Relaxed structures from a DFT study of cyclo[CH(O)CHCH2CH2CHCH] adsorbed on Rh(100)

They can include metastable forms and reference structures, such as a clean host or a free molecule. Learned potentials proposed many of the starting structures, and made any amorphous part.

A slab (C6H8ORh80), relaxed in rev-vdW-DF2 with the first 48 atoms held:
95
Lattice="10.7803 0 0 0 10.7803 0 0 0 25" pbc="T T F"
Rh 0 0 6
Rh 2.695 0 6
Rh 5.39 0 6
Rh 8.085 0 6
Rh 0 2.695 6
Rh 2.695 2.695 6
Rh 5.39 2.695 6
Rh 8.085 2.695 6
Rh 0 5.39 6
Rh 2.695 5.39 6
Rh 5.39 5.39 6
Rh 8.085 5.39 6
Rh 0 8.085 6
Rh 2.695 8.085 6
Rh 5.39 8.085 6
Rh 8.085 8.085 6
Rh 1.347 1.347 7.906
Rh 4.043 1.347 7.906
Rh 6.738 1.347 7.906
Rh 9.433 1.347 7.906
Rh 1.347 4.043 7.906
Rh 4.043 4.043 7.906
Rh 6.738 4.043 7.906
Rh 9.433 4.043 7.906
Rh 1.347 6.738 7.906
Rh 4.043 6.738 7.906
Rh 6.738 6.738 7.906
Rh 9.433 6.738 7.906
Rh 1.347 9.433 7.906
Rh 4.043 9.433 7.906
Rh 6.738 9.433 7.906
Rh 9.433 9.433 7.906
Rh 0 0 9.811
Rh 2.695 0 9.811
Rh 5.39 0 9.811
Rh 8.085 0 9.811
Rh 0 2.695 9.811
Rh 2.695 2.695 9.811
Rh 5.39 2.695 9.811
Rh 8.085 2.695 9.811
Rh 0 5.39 9.811
Rh 2.695 5.39 9.811
Rh 5.39 5.39 9.811
Rh 8.085 5.39 9.811
Rh 0 8.085 9.811
Rh 2.695 8.085 9.811
Rh 5.39 8.085 9.811
Rh 8.085 8.085 9.811
Rh 1.347 1.344 11.718
Rh 4.038 1.345 11.719
Rh 9.435 1.347 11.722
Rh 6.739 1.355 11.726
Rh 1.347 4.042 11.724
Rh 4.043 4.045 11.729
Rh 9.43 4.046 11.733
Rh 1.346 6.738 11.727
Rh 4.056 6.743 11.744
Rh 1.346 9.435 11.723
Rh 4.051 9.424 11.736
Rh 6.738 9.434 11.734
Rh 9.421 9.418 11.74
Rh 6.746 4.055 11.764
Rh 6.748 6.728 11.752
Rh 9.418 6.74 11.751
Rh 5.382 0.019 13.541
Rh 8.09 0.007 13.539
Rh 0.014 2.691 13.547
Rh 2.689 2.692 13.548
Rh 5.365 2.688 13.543
Rh 8.104 2.662 13.549
Rh 0.017 5.385 13.541
Rh 2.695 5.383 13.547
Rh 0.011 8.087 13.549
Rh 2.678 8.088 13.546
Rh 0.001 0.001 13.553
Rh 2.691 0.003 13.552
Rh 5.39 5.399 13.621
Rh 5.325 8.097 13.617
Rh 8.124 8.1 13.627
Rh 8.119 5.343 13.738
O 6.691 7.983 15.157
H 6.797 2.977 15.579
C 5.551 5.84 15.674
C 8.133 4.672 15.84
C 8.035 6.084 15.762
H 4.597 6.353 15.887
H 9.129 4.254 16.019
H 8.924 6.689 15.974
C 6.715 6.784 15.957
C 6.982 3.809 16.305
H 4.807 3.939 16.41
C 5.683 4.593 16.538
H 6.634 7.141 17.011
H 7.293 3.292 17.231
H 5.667 4.928 17.597

A slab (C6H8ORh80), relaxed in rev-vdW-DF2 with the first 48 atoms held:
95
Lattice="10.7803 0 0 0 10.7803 0 0 0 25" pbc="T T F"
Rh 0 0 6
Rh 2.695 0 6
Rh 5.39 0 6
Rh 8.085 0 6
Rh 0 2.695 6
Rh 2.695 2.695 6
Rh 5.39 2.695 6
Rh 8.085 2.695 6
Rh 0 5.39 6
Rh 2.695 5.39 6
Rh 5.39 5.39 6
Rh 8.085 5.39 6
Rh 0 8.085 6
Rh 2.695 8.085 6
Rh 5.39 8.085 6
Rh 8.085 8.085 6
Rh 1.347 1.347 7.906
Rh 4.043 1.347 7.906
Rh 6.738 1.347 7.906
Rh 9.433 1.347 7.906
Rh 1.347 4.043 7.906
Rh 4.043 4.043 7.906
Rh 6.738 4.043 7.906
Rh 9.433 4.043 7.906
Rh 1.347 6.738 7.906
Rh 4.043 6.738 7.906
Rh 6.738 6.738 7.906
Rh 9.433 6.738 7.906
Rh 1.347 9.433 7.906
Rh 4.043 9.433 7.906
Rh 6.738 9.433 7.906
Rh 9.433 9.433 7.906
Rh 0 0 9.811
Rh 2.695 0 9.811
Rh 5.39 0 9.811
Rh 8.085 0 9.811
Rh 0 2.695 9.811
Rh 2.695 2.695 9.811
Rh 5.39 2.695 9.811
Rh 8.085 2.695 9.811
Rh 0 5.39 9.811
Rh 2.695 5.39 9.811
Rh 5.39 5.39 9.811
Rh 8.085 5.39 9.811
Rh 0 8.085 9.811
Rh 2.695 8.085 9.811
Rh 5.39 8.085 9.811
Rh 8.085 8.085 9.811
Rh 1.349 1.345 11.722
Rh 6.737 1.347 11.734
Rh 4.054 1.363 11.74
Rh 9.425 1.356 11.736
Rh 1.349 4.043 11.727
Rh 9.419 4.037 11.743
Rh 1.348 6.738 11.724
Rh 4.046 6.734 11.733
Rh 9.432 6.735 11.729
Rh 1.348 9.436 11.718
Rh 4.04 9.434 11.722
Rh 6.737 9.426 11.726
Rh 9.437 9.435 11.719
Rh 4.058 4.04 11.751
Rh 6.727 4.052 11.752
Rh 6.729 6.726 11.764
Rh 0.017 2.692 13.546
Rh 2.684 2.694 13.55
Rh 0.001 5.397 13.547
Rh 2.679 5.396 13.541
Rh 0.006 8.088 13.548
Rh 2.682 8.089 13.547
Rh 5.371 8.119 13.547
Rh 8.11 8.092 13.544
Rh 5.386 10.774 13.539
Rh 8.093 10.762 13.541
Rh 2.694 0 13.553
Rh 5.35 2.683 13.628
Rh 8.15 2.683 13.617
Rh 8.088 5.381 13.62
Rh 0.004 10.777 13.552
Rh 5.358 5.44 13.738
O 6.783 2.8 15.156
H 6.712 7.8 15.563
C 7.934 4.936 15.674
C 5.448 4.707 15.765
C 5.36 6.119 15.84
H 8.885 4.417 15.885
C 6.765 3.999 15.957
H 4.556 4.109 15.982
H 4.367 6.544 16.021
C 6.517 6.976 16.297
H 8.691 6.829 16.417
C 7.809 6.183 16.539
H 6.844 3.64 17.011
H 6.212 7.506 17.218
H 7.814 5.847 17.598

A slab (C6H8ORh80), relaxed in rev-vdW-DF2 with the first 48 atoms held:
95
Lattice="10.7803 0 0 0 10.7803 0 0 0 25" pbc="T T F"
Rh 0 0 6
Rh 2.695 0 6
Rh 5.39 0 6
Rh 8.085 0 6
Rh 0 2.695 6
Rh 2.695 2.695 6
Rh 5.39 2.695 6
Rh 8.085 2.695 6
Rh 0 5.39 6
Rh 2.695 5.39 6
Rh 5.39 5.39 6
Rh 8.085 5.39 6
Rh 0 8.085 6
Rh 2.695 8.085 6
Rh 5.39 8.085 6
Rh 8.085 8.085 6
Rh 1.347 1.347 7.906
Rh 4.043 1.347 7.906
Rh 6.738 1.347 7.906
Rh 9.433 1.347 7.906
Rh 1.347 4.043 7.906
Rh 4.043 4.043 7.906
Rh 6.738 4.043 7.906
Rh 9.433 4.043 7.906
Rh 1.347 6.738 7.906
Rh 4.043 6.738 7.906
Rh 6.738 6.738 7.906
Rh 9.433 6.738 7.906
Rh 1.347 9.433 7.906
Rh 4.043 9.433 7.906
Rh 6.738 9.433 7.906
Rh 9.433 9.433 7.906
Rh 0 0 9.811
Rh 2.695 0 9.811
Rh 5.39 0 9.811
Rh 8.085 0 9.811
Rh 0 2.695 9.811
Rh 2.695 2.695 9.811
Rh 5.39 2.695 9.811
Rh 8.085 2.695 9.811
Rh 0 5.39 9.811
Rh 2.695 5.39 9.811
Rh 5.39 5.39 9.811
Rh 8.085 5.39 9.811
Rh 0 8.085 9.811
Rh 2.695 8.085 9.811
Rh 5.39 8.085 9.811
Rh 8.085 8.085 9.811
Rh 1.353 1.35 11.724
Rh 9.43 1.353 11.737
Rh 1.347 4.046 11.719
Rh 4.055 4.038 11.74
Rh 9.427 4.04 11.729
Rh 1.349 6.742 11.716
Rh 4.043 6.74 11.721
Rh 6.741 6.734 11.724
Rh 9.433 6.741 11.722
Rh 1.35 9.429 11.714
Rh 4.05 9.447 11.729
Rh 6.734 9.449 11.73
Rh 9.425 9.443 11.728
Rh 4.051 1.358 11.758
Rh 6.729 1.352 11.76
Rh 6.737 4.018 11.774
Rh 0.024 2.704 13.543
Rh 2.677 2.708 13.546
Rh 0.013 5.403 13.545
Rh 2.681 5.398 13.548
Rh 5.368 5.436 13.537
Rh 8.114 5.413 13.546
Rh 0.002 8.086 13.55
Rh 2.693 8.083 13.549
Rh 5.392 8.081 13.543
Rh 8.09 8.08 13.547
Rh 0.017 10.774 13.541
Rh 2.671 10.769 13.54
Rh 5.39 10.672 13.612
Rh 8.113 10.734 13.59
Rh 8.133 2.713 13.688
Rh 5.368 2.845 13.778
O 5.273 1.228 15.126
H 7.019 5.133 15.442
C 7.701 1.582 15.493
H 8.046 0.514 15.588
C 8.674 2.596 15.764
C 5.897 3.29 15.809
H 9.718 2.268 15.879
C 6.286 1.824 15.972
H 4.892 3.46 16.222
C 6.895 4.347 16.242
H 9.043 4.579 16.518
C 8.28 3.788 16.596
H 6.158 1.407 16.997
H 6.485 4.918 17.093
H 8.275 3.459 17.656

A slab (C6H8ORh80), relaxed in rev-vdW-DF2 with the first 48 atoms held:
95
Lattice="10.7803 0 0 0 10.7803 0 0 0 25" pbc="T T F"
Rh 0 0 6
Rh 2.695 0 6
Rh 5.39 0 6
Rh 8.085 0 6
Rh 0 2.695 6
Rh 2.695 2.695 6
Rh 5.39 2.695 6
Rh 8.085 2.695 6
Rh 0 5.39 6
Rh 2.695 5.39 6
Rh 5.39 5.39 6
Rh 8.085 5.39 6
Rh 0 8.085 6
Rh 2.695 8.085 6
Rh 5.39 8.085 6
Rh 8.085 8.085 6
Rh 1.347 1.347 7.906
Rh 4.043 1.347 7.906
Rh 6.738 1.347 7.906
Rh 9.433 1.347 7.906
Rh 1.347 4.043 7.906
Rh 4.043 4.043 7.906
Rh 6.738 4.043 7.906
Rh 9.433 4.043 7.906
Rh 1.347 6.738 7.906
Rh 4.043 6.738 7.906
Rh 6.738 6.738 7.906
Rh 9.433 6.738 7.906
Rh 1.347 9.433 7.906
Rh 4.043 9.433 7.906
Rh 6.738 9.433 7.906
Rh 9.433 9.433 7.906
Rh 0 0 9.811
Rh 2.695 0 9.811
Rh 5.39 0 9.811
Rh 8.085 0 9.811
Rh 0 2.695 9.811
Rh 2.695 2.695 9.811
Rh 5.39 2.695 9.811
Rh 8.085 2.695 9.811
Rh 0 5.39 9.811
Rh 2.695 5.39 9.811
Rh 5.39 5.39 9.811
Rh 8.085 5.39 9.811
Rh 0 8.085 9.811
Rh 2.695 8.085 9.811
Rh 5.39 8.085 9.811
Rh 8.085 8.085 9.811
Rh 1.346 1.345 11.729
Rh 4.042 1.348 11.724
Rh 6.74 1.344 11.733
Rh 1.352 4.045 11.719
Rh 4.043 4.046 11.718
Rh 6.735 4.043 11.722
Rh 9.432 4.036 11.726
Rh 1.339 6.747 11.736
Rh 4.044 6.736 11.722
Rh 9.433 6.737 11.734
Rh 6.749 6.752 11.74
Rh 1.333 9.428 11.744
Rh 4.043 9.433 11.726
Rh 9.423 1.335 11.765
Rh 6.752 9.43 11.751
Rh 9.422 9.442 11.752
Rh 2.694 0.007 13.547
Rh 5.371 0.005 13.539
Rh 0.025 2.702 13.543
Rh 2.7 2.698 13.548
Rh 5.376 2.699 13.547
Rh 8.068 2.729 13.549
Rh 0.008 5.372 13.541
Rh 8.081 5.384 13.539
Rh 2.712 8.082 13.546
Rh 5.379 8.083 13.549
Rh 2.699 5.388 13.552
Rh 5.389 5.39 13.553
Rh 0.067 8.075 13.619
Rh 8.048 8.07 13.627
Rh 10.777 10.775 13.621
Rh 8.046 0.048 13.737
O 9.484 8.189 15.158
H 9.309 2.418 15.581
C 10.602 10.347 15.675
C 8.003 0.701 15.84
C 8.122 10.072 15.761
H 0.782 9.848 15.893
H 6.999 1.104 16.015
C 9.45 9.389 15.958
H 7.24 9.454 15.966
C 9.139 1.58 16.305
H 0.536 1.483 16.401
C 10.451 0.816 16.535
H 9.533 9.033 17.012
H 8.822 2.089 17.234
H 10.476 0.485 17.595
